DFT results

PBEsol predicts that tetragonal SnCs2I3Br (I4mm) has a direction-averaged hole mass mh (harmonic mean) of 0.118 m₀.